DFT results

With transition-state theory on rev-vdW-DF2//r²SCAN+rVV10, we obtain for tricarbonyl(trimethylenemethane)ruthenium adsorbed on a full inhibitor layer of (dimethylamino)trimethylsilane (bound by SiMe3(NMe2) → SiC3H9* + C2H6N*; 0.8 per nm²) on unpassivated a-HfO₂ slab without adsorbates (1.19 nm² cell) (remark: not checked against measurements; one patch of a glass that a learned potential made; with estimated vibrations) an Arrhenius activation energy for molecular desorption (250 °C) of 0.81 eV, a log10 k_des (k_des in s⁻¹) for desorption of the intact molecule at 150 °C of 8.2, a log10 k_des (k_des in s⁻¹) for desorption of the intact molecule at 250 °C of 10.0 and a log10 k_des (k_des in s⁻¹) for desorption of the intact molecule at 350 °C of 11.3. With r²SCAN+rVV10, we obtain for the reaction O-H* + Co(iPr-amd)2 → O-Co(iPr-amd)* + HiPr-amd (Co(iPr-amd)2 = bis(N,N'-diisopropylacetamidinato)cobalt) on non-crystalline SiO₂ with 4.1 surface OH groups per square nanometer (1.45 nm² cell) (remark: not checked against measurements; its electronic state is in doubt; one patch of a glass that a learned potential made; the slab has a lower form) an energy of the separated products relative to the separated reactants of -0.10 eV. With r²SCAN+rVV10, we obtain for the reaction Ru(CO)3(tmm·H)* + H2 → RuH(CO)3* + tmm·H2 on TiN(111), with a full layer of O in the places of the next N, and H on one O in three, carrying the product of O-H* + Ru(tmm)(CO)3 → O-Ru(CO)3(tmm·H)* (0.93 nm² cell) (remark: the precursor's own reaction is doubtful; the reference surface relaxed to a lower form) a H–C separation at the saddle point for the bond that forms of 1.56 Å, a Ru–H separation at the saddle point for the bond that forms of 1.62 Å, a H-H distance at the transition state, for a bond that the reaction breaks of 2.41 Å, a Ru–C separation at the saddle point for the bond that breaks of 2.32 Å, a minimum possible magnitude of the transition state's imaginary frequency of 786 cm^-1 and a zero-point energy correction to the transition-state energy relative to the separated reactants of 0.04 eV. With optB88-vdW//r²SCAN+rVV10, we obtain for the reaction [C4H9S]* + W(CO)6 → [C4H9S]W(CO)5* + CO at a full inhibitor layer of butanethiol (bound by BuSH → C4H9S* + ½ H2; 6.1 per nm²) on bare W(110) surface (1.48 nm² cell) (remark: not checked against measurements; a higher saddle may lie on the way; from a constrained structure, not a true saddle; the true top may be higher) a transition-state energy relative to the separated reactants of 3.61 eV and an activation barrier from the adsorbed state of 4.05 eV.